[DFT (PBEsol)] monoclinic sodium indium tungstate (NaInW2O8) (P2, monoclinic): heat of formation = -2.11 eV/atom
[DFT (PBEsol)] monoclinic La2Lu2N3F3 (Pm, monoclinic): heat of formation = -2.54 eV/atom